Simulation summary

At the r²SCAN level, WMnNi2 (I4/mmm) shows a magnetization M of 0.57 Bohr magnetons per atom. At the r²SCAN level, Ca2Cu3Ga5 (P-4m2) shows a L* (CIELAB colour) of 84, an a* coordinate in CIELAB color space of 1, a b* value of 1 and a C* (CIELAB color) of 1. At the r²SCAN level, Al₆Hf₂Si (C2/m) (remark: metallic, and in good metals electrons carry most of the heat) shows a Pugh's ratio B/G of 1.67, a vl of 5.66 km s⁻¹, a transverse sound velocity of 3.26 km s⁻¹, a Debye sound velocity vD of 3.62 km s⁻¹, a TD of 421 K and a minimal lattice thermal conductivity (k_min) of 1.0 W/m-K. According to r²SCAN, In₂Au₄La₃ (C2/m) has a main component Vzz of the EFG tensor at In of 13.9 ×10²¹ V/m², a (Vxx − Vyy)/Vzz at the In site of 0.36, an In quadrupolar coupling magnitude of 260 MHz and a frequency of the uppermost In NQR line of 42.9 MHz. At the r2SCAN+rVV10 shifted to the HSE06 gap level, C₈H₁₀BrN₃O₂ (Cc) shows a principal refractive index at 589 nm (axis inclined 41° to c) of 1.69, a principal refractive index at 589 nm (21° from a) of 1.90 and a refractive index for 589 nm light polarised parallel to the b-axis of 1.95. According to r2SCAN+rVV10, SnK₂I₂Cl₂ (C2/m) has a calculated VBM–CBM gap of 2.52 eV. At the r²SCAN level, AlMgRbS₃ (Cmcm) shows a hole effective mass along the a axis of 0.43 m_e, a hole effective mass along c of 3.8 m_e and a hole effective mass along b of 29 m_e. According to r²SCAN, Pt₈LaCa₃ (R3m) has an ε2^inter(3 eV) of 12 and an ε2^inter(5 eV) of 6.3. According to r²SCAN, Pt₈Pd₂Co (C2/m) has a formation energy of -0.07 eV/atom. According to r2SCAN+rVV10, SrLiKCl₄ (P2₁/m) has a calculated VBM–CBM gap of 5.74 eV. According to r2SCAN+rVV10, IrAgBi6 (C2/m) has a formation energy of 0.09 eV/atom. According to HSE06, CsC₆HO₄Cl₂·2H₂O (P2₁/c) has a calculated smallest direct band-gap energy Eg,dir of 2.04 eV and a calculated band-gap energy (incl. SOC) of 2.04 eV. According to r²SCAN, Fe₂MnMgC (P4/mmm) has a Fe–C nearest-neighbor distance of 1.94 angstrom, a Mn–C nearest-neighbor distance of 2.03 angstrom and a Mg–Mn nearest-neighbor distance of 2.74 angstrom. According to r2SCAN+U shifted to the HSE06 gap, Fe₂BaO₄ (P6₃22) has a direct absorption edge (α = 1 μm⁻¹) of 4.81 eV, a calculated offset of the absorption onset above the band gap of 0.21 eV, a direct absorption edge (α = 10 μm⁻¹) of 4.81 eV, a direct-transition absorption coefficient α(589 nm) of 0.00 per μm and an ideal PCE at 0.5 μm absorber thickness (direct transitions only) of 0.0 %. According to r2SCAN+U+rVV10, VTl₂Br₅ (Cmcm) has a mean Bader atomic volume of thallium of 31.8 Å3, a mean Bader atomic volume of vanadium of 10.4 Å3 and a mean Bader atomic volume of bromine of 34.3 Å3. According to r²SCAN, RbBF₄ (Pnma) has a CBM effective mass of 0.58 m_e. At the HSE06 level, ReYRa₂O₆ (Fm3̄m) shows a calculated smallest direct band-gap energy Eg,dir of 0.78 eV. At the r²SCAN level, In₅La₄ (P6₃/mcm) shows an ε2^inter(3 eV) of 8.0 and an ε2^inter(5 eV) of 7.0. At the r2SCAN+rVV10 level, La6P5F (C2/m) shows a mean Bader atomic volume of lanthanum of 23.1 Å3, a mean Bader atomic volume of phosphorus of 31.8 Å3 and a mean Bader atomic volume of fluorine of 17.4 Å3. At the r²SCAN level, TaNiZn (Pmma) shows an ε2^inter(3 eV) of 21 and an ε2^inter(5 eV) of 12. At the r²SCAN level, Zn₅Au₅Y₂ (Pmmm) shows an average Bader charge of Y of 1.80 e, an average Bader charge of Au of -0.90 e and an average Bader charge of Zn of 0.18 e. At the r2SCAN+U level, FeMnLaO₅ (Pbam) shows a bulk modulus K of 175 GPa. According to r²SCAN, Ru₄Fe₂Y₃ (P1̄) has a magnetization M of 0.67 Bohr magnetons per atom. According to r²SCAN, Zn₅Ni₃ (Cmmm) has a nickel 3d occupation number per atom of 9.1, a mean energy of the filled nickel 3d states measured from the Fermi level of -1.88 eV, a zinc 3d occupation number per atom of 10 and a mean energy of the filled zinc 3d states measured from the Fermi level of -7.77 eV. At the r²SCAN level, Bi₄Ti₂Hf₃ (C2/m) shows an atomic volume of 23.2 Å³/atom. At the r2SCAN+U level, V₂Tl₃LiCl₉ (C2/m) shows an E_above_hull of 27 meV per atom, a theoretical density of 4.77 g/cm³ and a formation energy E_f calculated with spin–orbit coupling (SOC) of -1.428 eV/atom. At the r2SCAN+rVV10 level, Gd2H2I3Cl (P3m1) shows an absolute local spin moment on Gd including SOC of 6.85 μ_B. At the r²SCAN level, CaIrZn (Imma) shows a plasma frequency of 3.71 eV, a square root of the mean-square Fermi velocity of 3.84 ×10⁵ m/s, a ρ·λ of 16.1 ×10⁻¹⁶ Ω m², a lowest Drude plasma frequency of 3.20 eV, a Drude plasma energy (maximum over directions) of 4.07 eV and a product of bulk resistivity and mean free path (ρ0λ) along the optimal axis of 14.6 ×10⁻¹⁶ Ω m². According to r2SCAN+rVV10, C₁₂H₃₆I₄O₆S₆Zn (R3̄) has an average Bader charge of Zn of 1.45 e, an average Bader charge of H of 0.08 e, an average Bader charge of C of -0.22 e, an average Bader charge of O of -1.33 e, an average Bader charge of S of 1.27 e and an average Bader charge of I of -0.37 e. According to r2SCAN+U, NiTlTeO₆ (P4₂nm) has a CBM effective mass of 4.60 m_e. At the r²SCAN level, A15 IrV₃ shows a mean Bader atomic volume of vanadium of 10.4 Å3 and a mean Bader atomic volume of iridium of 22.6 Å3. According to r2SCAN+rVV10, the 237Np Mössbauer spectrum of Rb3U2NpTe6 (C2/m) has a Np isomer shift relative to NpAl₂ of 25 mm/s.